- SiH3F(ads) on Mo(321): detailed balance with unit sticking on optB88-vdW//rev-vdW-DF2 (remark: the same calculation in rev-vdW-DF2 missed its lab check on binding energies; some starts fell apart, so it may be short-lived) log10(k_des/s⁻¹) at 200 °C -6.0, log10(k_des/s⁻¹) at 300 °C -2.0, log10(k_des/s⁻¹) at 400 °C 0.7